First-principles data

Q: What does PBEsol give for S at the 52.2° Σ75 (3 -4 0)/(2 -11 10) asymmetric GB in bcc Mo (lowest-energy configuration from the search, coverage 1.34 nm⁻²) (remark: not checked against measurements)?
A: The segregation energy from its most stable site in bulk Mo (negative if bound) (mean per solute atom) is -2.75 eV.